First-principles data

Crystal & Space group & Theory & Result \\
\hline
Ca3ZrO5 & P-1, no. 2 & r2SCAN & mass density 3.74 g/cm³; energy relative to the most stable decomposition products 94 meV/atom; cohesive energy of the solid 6.24 eV atom⁻¹ \\
CoRh2Se4 & Fd-3m, no. 227 & r2SCAN linear response & magnon band width W_mag (linear-response method) 75 meV; Curie-Weiss temperature from linear response -281 K; magnon velocity v_m calculated by the linear-response method 37.1 km s⁻¹; mean-field Néel temperature T_N from linear-response theory 365 K \\
Co7Al6 & I4/mmm, no. 139 & PBEsol & incompressibility 195 GPa \\
AgH2F3 & C2/c, no. 15 & HSE06 & calculated bandgap 4.32 eV \\